Calculated properties

At the RPBE level, a single Co adatom on Co(0001) with a quarter monolayer of C (remark: the same calculation in r2SCAN+rVV10 missed its lab check on metal adatoms; the added element's arrangement is assumed) shows an adatom adsorption energy E_ads (gas-phase atom as zero, negative if bound) of -4.135 eV.